DFT results

Formula & Symmetry & Functional & Result \\
\hline
NaIn$_2$PuBr$_6$ & R3 & r2SCAN+rVV10 shifted to the HSE06 gap & refractive index at 589 nm (across c) 1.95; refractive index at 589 nm (along c) 1.92 \\
C$_{15}$H$_{16}$N$_2$O & Cc & r2SCAN+rVV10 shifted to the HSE06 gap & refractive index at 589 nm (at 52° from c) 1.59; refractive index at 589 nm (at 36° from a) 1.90; refractive index at 589 nm (along b) 1.99 \\